First-principles data

[r2SCAN+rVV10] Na2Cd12Se2S13 [P1], (001) surface: surface formation energy = 0.25 J m⁻²